First-principles data

crystal  space group  case  experimental value  theory  result
BaSnV₂O₈  P3̄m1, trigonal  -  -  DFT-PBEsol  computed smallest direct gap 3.332 eV
AlB₂N₃  P6₃/m, hexagonal  -  -  evGW0@r2SCAN  computed smallest direct gap 4.725 eV
Na₂ThAs₂  P3̄m1, trigonal  -  -  DFT-PBEsol  computed smallest direct gap 1.482 eV
O1-NiO2  P-3m1  started as C2/m  -  PBE0  computed smallest direct gap 3.233 eV
ordered Cs₁.₅Na₀.₅S  P4̄m2, tetragonal  -  -  DFT-r2SCAN  computed smallest direct gap 2.202 eV
HfSi₅N₈  I4̄, tetragonal  -  -  B3PW91  computed smallest direct gap 5.219 eV
GaB₂NP₂  P3m1, trigonal  fixed GaB₂NAs₂ cell  -  DFT-HSE06  computed smallest direct gap 1.469 eV; shear modulus (Hill average) 121.0 GPa; Young's modulus (Hill average) 264.7 GPa; elastic constant C11 285.1 GPa; elastic constant C12 22.32 GPa; elastic constant C13 15.25 GPa
Ba₂ZnAsBi  P2₁/m, monoclinic  -2% isotropic strain within the (010) plane  -  DFT-HSE06  computed smallest direct gap 0.791 eV; energy relative to the unstrained cell 5.064 meV/atom; mean in-plane stress, positive in tension -1.109 GPa
C22H24Se4  P-1  on the lattice of C22H24S4  -  HSE06+D3(BJ)  computed smallest direct gap 2.147 eV; hole mass (harmonic mean over directions) 1.438 m_e
germanium diselenide  I4̄2d, tetragonal  under 4 GPa pressure  GeSe2 (P21/c) at ambient pressure: band gap = 2.5 eV (crystalline)  r2SCANh  computed smallest direct gap 2.623 eV
NaIn₄I₅  R3̄m, rhombohedral  +1.2% isotropic strain within the (0001) plane  -  PBE0  computed smallest direct gap 2.703 eV
Ca₂PH  P4/nmm, tetragonal  -  -  PBE0  computed smallest direct gap 2.995 eV